DFT results

r2SCAN gives a Ga atom (bonded to 4 O; 3.16 Å from the defect) at an O vacancy holding one H (charge -1; as H on metal; the missing O was bonded to 2 Ga and 1 Zn; nearest metals Ga at 2.0 Å, Ga at 2.2 Å, In at 2.6 Å, Zn at 2.6 Å and Ga at 3.3 Å) in a-InGaZnO4 at a low density of 5.24 g/cm³ (remark: such values missed their lab check; a learned potential made the glass; it may ionize in a larger cell; metals trap two of the electrons, and in HSE06 such forms are almost never as stable as charge +1; the sign means little, as η is near 1) a C_Q (e²qQ/h) of ⁷¹Ga of 16.7 MHz and an EFG asymmetry parameter η of 0.94.